Simulation summary

Crystal, System, Functional, Remark, Result
an adlayer of atomic I on Si-terminated C49-TiSi2(021) (axes a < c < b), 1.36 nm² cell, r2SCAN+rVV10//rev-vdW-DF2, not checked against measurements; the surface itself rearranges, "average formation energy per adsorbed species at 8.8 per square nanometre, relative to I2 in the gas phase -1.16 eV"
CN* on Mo(111), slab cell with a surface area of 1.2 nm², RPBE//rev-vdW-DF2, -, "adsorbate formation energy, averaged over all adsorbates at 0.8/nm², with respect to CH₄(g), NH₃(g) and H₂(g) 1.39 eV; adsorbate formation energy, averaged over all adsorbates at 3.3/nm², with respect to CH₄(g), NH₃(g) and H₂(g) 1.28 eV; adsorbate formation energy, averaged over all adsorbates at 5.8/nm², with respect to CH₄(g), NH₃(g) and H₂(g) 1.49 eV; adsorbate formation energy, averaged over all adsorbates at 7.5/nm², with respect to CH₄(g), NH₃(g) and H₂(g) 1.63 eV; adsorbate formation energy, averaged over all adsorbates at 9.2/nm², with respect to CH₄(g), NH₃(g) and H₂(g) 1.90 eV"
Si adlayer on the Ir(211) surface, slab cell with a surface area of 1.09 nm², r2SCAN+rVV10//rev-vdW-DF2, -, "E_f per adsorbate at 0.9 nm⁻² (average, referenced to SiH₄(g) and H₂(g)) -2.67 eV; E_f per adsorbate at 3.7 nm⁻² (average, referenced to SiH₄(g) and H₂(g)) -2.45 eV; E_f per adsorbate at 5.5 nm⁻² (average, referenced to SiH₄(g) and H₂(g)) -2.15 eV; E_f per adsorbate at 7.3 nm⁻² (average, referenced to SiH₄(g) and H₂(g)) -1.93 eV; E_f per adsorbate at 9.1 nm⁻² (average, referenced to SiH₄(g) and H₂(g)) -1.76 eV; E_f per adsorbate at 11.0 nm⁻² (average, referenced to SiH₄(g) and H₂(g)) -1.59 eV"
an adlayer of NH2 on Ni/Si-terminated NiSi(111), 1.16 nm² cell, rev-vdW-DF2, not checked against measurements; the surface itself rearranges; at best metastable in rev-vdW-DF2, "E_f per adsorbate at 13.8 nm⁻² (average, referenced to NH₃(g) and H₂(g)) -0.28 eV"
adsorbed SiCl on the Ni-terminated (100) surface of δ-Ni₂Si (axis setting b < a < c), slab cell with a surface area of 1.05 nm², rev-vdW-DF2, not checked against measurements; lies above a mixture of thinner and denser layers in rev-vdW-DF2, "adsorbate formation energy, averaged over all adsorbates at 2.9/nm², with respect to SiH₄(g), HCl(g) and H₂(g) -1.89 eV; adsorbate formation energy, averaged over all adsorbates at 3.8/nm², with respect to SiH₄(g), HCl(g) and H₂(g) -1.89 eV"
an adlayer of SiF on Si-terminated CoSi2(111), 1.12 nm² cell, rev-vdW-DF2, not checked against measurements; at best metastable in rev-vdW-DF2; lies above a mixture of thinner and denser layers in rev-vdW-DF2, "adsorbate formation energy, averaged over all adsorbates at 12.6/nm², with respect to HF(g), SiH₄(g) and H₂(g) -1.21 eV"
adsorption layer of OH on the (101̄1) facet of hexagonal MoSi₂ with silicon termination, slab cell with a surface area of 1.07 nm², r2SCAN+rVV10//rev-vdW-DF2, "not checked against measurements; the surface itself rearranges; a forced packing, past saturation", "E_f per adsorbate at 17.8 nm⁻² (average, referenced to H₂O(g) and H₂(g)) -0.84 eV"
SiH* on Ru(101̄5), slab cell with a surface area of 1.35 nm², RPBE//rev-vdW-DF2, -, "E_f per adsorbate at 0.7 nm⁻² (average, referenced to SiH₄(g) and H₂(g)) -2.06 eV; E_f per adsorbate at 5.9 nm⁻² (average, referenced to SiH₄(g) and H₂(g)) -1.85 eV; E_f per adsorbate at 8.9 nm⁻² (average, referenced to SiH₄(g) and H₂(g)) -1.58 eV; E_f per adsorbate at 10.3 nm⁻² (average, referenced to SiH₄(g) and H₂(g)) -1.52 eV; E_f per adsorbate at 11.8 nm⁻² (average, referenced to SiH₄(g) and H₂(g)) -1.47 eV; E_f per adsorbate at 13.3 nm⁻² (average, referenced to SiH₄(g) and H₂(g)) -1.27 eV"